First-principles data

wurtzite beryllium monosulfide, biaxially strained by -0.75% in the (112̄0) plane
functional: SCAN0
cell volume per atom: 14.1 Å3/atom